Simulation summary

crystal; system; method; result
gas-phase oxidative addition IrCp(CO) + H2O → IrHCp(OH)(CO); -; ωB97X-D3(BJ); "Hirshfeld atomic charge on iridium in reactant 1 0.03 e; length of the reacting O–H bond in the second reactant 0.96 Å; second-reactant Mayer bond order for the O–H bond that undergoes reaction 1.00; Hirshfeld charge at the O center of the second reactant -0.33 e"
gas-phase oxidative addition IrCp(CO) + HCl → IrHCpCl(CO); -; ωB97X-D3(BJ); "Hirshfeld atomic charge on iridium in reactant 1 0.03 e; length of the reacting Cl–H bond in the second reactant 1.28 Å; second-reactant Mayer bond order for the Cl–H bond that undergoes reaction 0.99; Hirshfeld charge at the Cl center of the second reactant -0.13 e"
gas-phase oxidative addition Ir(C2H4)(acac) + HCl → IrH(C2H4)(acac)Cl; acac: acetylacetonate; ωB97X-D3(BJ); "Hirshfeld atomic charge on iridium in reactant 1 0.18 e; length of the reacting Cl–H bond in the second reactant 1.28 Å; second-reactant Mayer bond order for the Cl–H bond that undergoes reaction 0.99; Hirshfeld charge at the Cl center of the second reactant -0.13 e"
gas-phase oxidative addition Ir(EtCp) + HCl → IrH(EtCp)Cl; -; ωB97X-D3(BJ); "Hirshfeld atomic charge on iridium in reactant 1 0.04 e; length of the reacting Cl–H bond in the second reactant 1.28 Å; second-reactant Mayer bond order for the Cl–H bond that undergoes reaction 0.99; Hirshfeld charge at the Cl center of the second reactant -0.13 e"
gas-phase oxidative addition Ir(EtCp) + Si2H6 → Ir(EtCp)(SiH3)2; -; ωB97X-D3(BJ); "Hirshfeld atomic charge on iridium in reactant 1 0.04 e; length of the Si-Si bond of the second reactant that undergoes reaction 2.33 Å; MBO of the reacting Si–Si bond in reactant 2 0.95; partial atomic charge (Hirshfeld) on the reacting silicon of the second reactant 0.2 e"
gas-phase oxidative addition of Si₂H₆ to Ir(acac)(CO)₂ to give Ir(SiH₃)₂(acac)(CO)₂; acac: acetylacetonate; ωB97X-D3(BJ); "Hirshfeld atomic charge on iridium in reactant 1 0.09 e; length of the Si-Si bond of the second reactant that undergoes reaction 2.33 Å; MBO of the reacting Si–Si bond in reactant 2 0.95; partial atomic charge (Hirshfeld) on the reacting silicon of the second reactant 0.2 e"
gas-phase oxidative addition Ir(MeCp) + Si2H6 → Ir(MeCp)(SiH3)2; -; ωB97X-D3(BJ); "Hirshfeld atomic charge on iridium in reactant 1 0.03 e; length of the Si-Si bond of the second reactant that undergoes reaction 2.33 Å; MBO of the reacting Si–Si bond in reactant 2 0.95; partial atomic charge (Hirshfeld) on the reacting silicon of the second reactant 0.2 e"
vapor-phase oxidative addition reaction between Ir(acac)(CO)₂ and HCl yielding IrH(acac)Cl(CO)₂; acac: acetylacetonate; ωB97X-D3(BJ); "Hirshfeld atomic charge on iridium in reactant 1 0.09 e; length of the reacting Cl–H bond in the second reactant 1.28 Å; second-reactant Mayer bond order for the Cl–H bond that undergoes reaction 0.99; Hirshfeld charge at the Cl center of the second reactant -0.13 e"
the gas-phase oxidative addition IrH(CO)3 + SiH2Cl2 → IrH2(SiHCl2)(CO)3; -; ωB97X-D3(BJ); "Hirshfeld atomic charge on iridium in reactant 1 -0.10 e; length of the reacting Si–H bond in the second reactant 1.47 Å; second-reactant Mayer bond order for the Si–H bond that undergoes reaction 0.94; Hirshfeld charge at the Si center of the second reactant 0.35 e"
gas-phase oxidative addition of SiH₂Cl₂ to Ir(acac)(CO)₂ to give IrH(SiHCl₂)(acac)(CO)₂; acac: acetylacetonate; ωB97X-D3(BJ); "Hirshfeld atomic charge on iridium in reactant 1 0.09 e; length of the reacting Si–H bond in the second reactant 1.47 Å; second-reactant Mayer bond order for the Si–H bond that undergoes reaction 0.94; Hirshfeld charge at the Si center of the second reactant 0.35 e"
gas-phase oxidative addition Ir(acac)(CO)2 + N2H4 → Ir(acac)(NH2)2(CO)2; acac: acetylacetonate; ωB97X-D3(BJ); "Hirshfeld atomic charge on iridium in reactant 1 0.09 e; length of the N-N bond of the second reactant that undergoes reaction 1.42 Å; MBO of the reacting N–N bond in reactant 2 1.08; partial atomic charge (Hirshfeld) on the reacting nitrogen of the second reactant -0.23 e"
the gas-phase oxidative addition Ir(MeCp) + H2 → IrH2(MeCp); -; ωB97X-D3(BJ); "Hirshfeld atomic charge on iridium in reactant 1 0.03 e; length of the H-H bond of the second reactant that undergoes reaction 0.76 Å; MBO of the reacting H–H bond in reactant 2 1.00"
the gas-phase oxidative addition IrH(CO)3 + SiH4 → IrH2(SiH3)(CO)3; -; ωB97X-D3(BJ); "Hirshfeld atomic charge on iridium in reactant 1 -0.10 e; length of the reacting Si–H bond in the second reactant 1.48 Å; second-reactant Mayer bond order for the Si–H bond that undergoes reaction 0.96; Hirshfeld charge at the Si center of the second reactant 0.29 e"
gas-phase oxidative addition of CH₃CH₂I to Ir(acac) to give Ir(C₂H₅)(acac)I; acac: acetylacetonate; ωB97X-D3(BJ); "Hirshfeld atomic charge on iridium in reactant 1 0.05 e; length of the reacting C–I bond in the second reactant 2.13 Å; second-reactant Mayer bond order for the C–I bond that undergoes reaction 1.03; partial atomic charge (Hirshfeld) on the reacting carbon of the second reactant -0.08 e"
gas-phase oxygen transfer Ir(acac)(CO) + N2O → IrO(acac)(CO) + N2; acac: acetylacetonate; ωB97X-D3(BJ); "Hirshfeld atomic charge on iridium in reactant 1 0.11 e; length of the reacting N–O bond in the second reactant 1.18 Å; second-reactant Mayer bond order for the N–O bond that undergoes reaction 1.74; partial atomic charge (Hirshfeld) on the reacting nitrogen of the second reactant 0.22 e"